1. BaCrN2 (space group P4/nmm): DFT-r2SCAN (remark: the magnetic order is undecided) maximum magnetic moment on an individual atom 1.64 μB, volume magnetization μ0M 0.39 T, magnitude of the spin polarisation P at the Fermi energy 100 %, energy of the lowest non-ferromagnetic order relative to the ferromagnetic state 0.0 meV per magnetic atom
2. VNa3O4 (space group Pmn21, no. 31): r2SCAN+rVV10 crystallographic density Dx 2.63 g/cc, ΔE vs. competing phases -74 meV atom⁻¹, cohesion energy 4.82 eV atom⁻¹; vs observed: VNa3O4 (cubic): density 2.722 g/cm³
3. NaBiGeTe3 (space group P3m1): AMSET without the carriers' screening of phonons (r2SCAN's bands fitted to HSE06's, with spin-orbit coupling) ratio of POP to total scattering rate for electrons in the pristine crystal at T = 600 K 94 %, ratio of the maximum n-type power factor along the best axis to the worst-axis power factor at the same carrier concentration (AMSET, 600 K) 34.8, (S²σ)_max along the best-performing axis (n-type, T = 600 K, AMSET) 10.4 μW/(cm K²), σ (AMSET, ne = 10¹⁹ cm⁻³, T = 600 K) 56 S/cm, μe (n = 10¹⁹ cm⁻³, 600 K, AMSET) 33 cm²/Vs
4. zinc blende MgSe: DFT-r2SCAN formation enthalpy -1.5 eV atom⁻¹; vs observed: MgSe (rocksalt, Fm-3m): formation enthalpy -272.3 kJ/mol (298 K)